First-principles data

Sc-Ag compound ScAg$_{5}$ (C2/m), -1% biaxial strain parallel to (010); DFT-HSE06; average volume per atom 18 Å^3/atom
Ti2AlN (P63/mmc), -1.6% uniaxial strain along [0001]; rSCAN; DOS within ~0.2 eV of E$_{F}$ 0.442 states/eV per atom
Co-Pd-Fe compound CoPd$_{3}$Fe$_{3}$ (R3m); EAM (force field); lowest optical-branch frequency at the BZ center (negative for an imaginary mode) 43.98 1/cm
manganese iron germanide (MnFe$_{6}$Ge$_{6}$) (P6/mmm), under uniaxial strain of +2% in the [11-20] direction, other dimensions fixed; DFT-r2SCAN; avg. NN distance r$_{NN}$ 2.529 Å; d$_{min}$(Mn–first shell) 2.740 Å; longest Mn–X distance (X = first-shell neighbor) 3.254 Å